Formula  Symmetry  System  Theory  Result  measured
monoclinic InGaAl2N4  Cm, No. 8  -1% biaxial strain in the (001) plane  PBEsol  length of lattice vector a 11.78 Å; unit-cell edge length b 3.191 Å; c 5.622 Å; ρ_calc 5.207 g/cm3; ⟨d_NN⟩ 1.920 Å; smallest first-neighbour distance of aluminum 1.863 Å  -
trigonal LN  -  -  r2SCAN  length of lattice vector a 5.137 Å; c 13.88 Å; ρ_calc 4.642 g/cm3; ⟨d_NN⟩ 1.913 Å; smallest first-neighbour distance of oxygen 1.879 Å; distance from O to its farthest first-shell neighbor 2.239 Å  a = 5.15, c = 13.864 Å (single crystal, congruent composition, Li/Nb = 0.944), density 4700 kg/m³, or 4.7 g/cm³ (single crystal, trigonal 3m)
hexagonal TaVN2  P-6m2, No. 187  -1% biaxial strain in the (0001) plane  r2SCAN  length of lattice vector a 2.829 Å; c 5.542 Å; ρ_calc 11.23 g/cm3; ⟨d_NN⟩ 2.117 Å; smallest first-neighbour distance of vanadium 2.090 Å; distance from V to its farthest first-shell neighbor 2.090 Å  -
cubic ordered In0.75Ga0.25P  P-43m, No. 215  -1% uniaxial strain along [111]  PBEsol  length of lattice vector a 5.757 Å; ρ_calc 4.684 g/cm3; ⟨d_NN⟩ 2.435 Å; smallest first-neighbour distance of gallium 2.374 Å; distance from Ga to its farthest first-shell neighbor 2.385 Å; average lateral strain 0.230 %  -
In2PAs  P-4m2  +4.5% uniaxial strain along [001]  PBEsol  length of lattice vector a 4.169 Å; c 6.249 Å; ρ_calc 5.129 g/cm3; ⟨d_NN⟩ 2.590 Å; smallest first-neighbour distance of arsenic 2.636 Å; distance from As to its farthest first-shell neighbor 2.636 Å  -
orthorhombic In4SbBi3  Amm2, No. 38  -  PBEsol  length of lattice vector a 4.831 Å; unit-cell edge length b 9.817 Å; c 9.735 Å; ρ_calc 8.688 g/cm3; ⟨d_NN⟩ 3.071 Å; smallest first-neighbour distance of antimony 3.018 Å  -
tetragonal NaNiCrF6  P4_2nm, No. 102  -  PBE+U  length of lattice vector a 4.847 Å; c 9.492 Å  -
Pt2Al3  P-3m1  -  PBE  length of lattice vector a 4.241 Å; c 5.228 Å; ρ_calc 9.604 g/cm3; ⟨d_NN⟩ 2.528 Å; smallest first-neighbour distance of platinum 2.510 Å; distance from Pt to its farthest first-shell neighbor 3.006 Å  a = 4.209 Å (hexagonal); Pt2Al3 (phase not stated): density 9.862 g/cm³ (phase stable below 1794 K, X-ray)